Simulation summary

| Compound | Theory | Formation energy [eV per atom] |
|---|---|---|
| chloropyromorphite (lead chloride phosphate) | HSEsol | -2.0 |